Calculated properties

## LuRu2P2 (space group No. 139)
PBEsol results
elastic stiffness coefficient c33: 326.7 GPa
elastic stiffness coefficient c44: 87.88 GPa
Poisson's ratio (Voigt–Reuss–Hill average): 0.268
longitudinal wave speed c_L in a polycrystal: 5.874 km/s
aggregate shear-wave velocity V_S: 3.308 km/s
elastic Debye temperature θ_D: 445.3 K

## Ta2AlC MAX phase (space group P63/mmc), -3% biaxial strain in the (11-20) plane, other dimensions held
HSE06 results
remark: without LO-TO splitting
highest optical phonon frequency at Γ: 753 1/cm